First-principles data

We ran r2SCAN meta-GGA on ScFePd6 [P4/mmm] (elements: metals) and found that its lowest antisite pair formation energy is 0.01 eV. When MnCo5Ga4 [C2/m] (elements: metals) is calculated with r2SCAN meta-GGA, the lowest antisite pair formation energy is 0.20 eV. We ran r2SCAN meta-GGA on LiCaBi [Pnma] and found that its lowest antisite pair formation energy is 1.13 eV. When Hf3AuC2 [P63/mmc] is calculated with r2SCAN meta-GGA, the lowest antisite pair formation energy is 3.95 eV. We ran r2SCAN meta-GGA on Y2MnCo2 [Immm] and found that its lowest antisite pair formation energy is 0.33 eV. We ran r2SCAN+rVV10 on HfGeSe3 [R-3] (elements: metals) and found that its lowest antisite pair formation energy is 0.49 eV. When Li2PbGeS4 [I-42m] is calculated with HSE06 hybrid DFT, the lowest antisite pair formation energy is 1.15 eV. We ran r2SCAN+rVV10 on MgHg2Cd2Te5 [I-4m2] and found that its lowest antisite pair formation energy is 0.02 eV. When Pd4GaGe [Pnma] is calculated with r2SCAN meta-GGA, the lowest antisite pair formation energy is -0.02 eV. When Ag2CdSnTe4 [I-42m] is calculated with r2SCAN+rVV10, the lowest antisite pair formation energy is 0.12 eV. We ran r2SCAN meta-GGA on LaMgSi [Pnma] (elements: metals) and found that its lowest antisite pair formation energy is 1.71 eV. We ran r2SCAN+rVV10 on Ag2ZnSiTe4 [I-4] and found that its lowest antisite pair formation energy is 0.37 eV. When Fe5Ga3Sn2 [Cmcm] is calculated with r2SCAN meta-GGA, the lowest antisite pair formation energy is -0.20 eV. We ran r2SCAN meta-GGA on NdCoAsH [P4/nmm] (remark: another defect is cheaper) and found that its lowest antisite pair formation energy is 3.87 eV. When Co4GaGe3 [R3] is calculated with r2SCAN meta-GGA, the lowest antisite pair formation energy is 0.03 eV. When Ag2Al2Se3S [C2] is calculated with r2SCAN meta-GGA, the lowest antisite pair formation energy is 1.70 eV. We ran r2SCAN meta-GGA on MgZrN2 [P63/mmc] (elements: metals) and found that its lowest antisite pair formation energy is -0.67 eV. We ran r2SCAN meta-GGA on eta-carbide Mo3Mn3C and found that its lowest antisite pair formation energy is 0.73 eV. We ran r2SCAN+rVV10 on chalcopyrite BeSnP2 and found that its lowest antisite pair formation energy is 1.11 eV. When AgAuSe [Cmcm] (elements: metals) is calculated with r2SCAN meta-GGA, the lowest antisite pair formation energy is 0.20 eV. When Ca3Co2Sn7 [Cmmm] is calculated with r2SCAN meta-GGA (remark: another defect is cheaper), the lowest antisite pair formation energy is 1.51 eV. When PrMn2GeSi [I4mm] is calculated with r2SCAN meta-GGA, the lowest antisite pair formation energy is -0.04 eV. We ran r2SCAN meta-GGA on LaCu [Pnma] (remark: another defect is cheaper) and found that its lowest antisite pair formation energy is 2.98 eV. When La2ZnBi4 [P-4m2] is calculated with r2SCAN+rVV10 (remark: another defect is cheaper), the lowest antisite pair formation energy is 2.39 eV.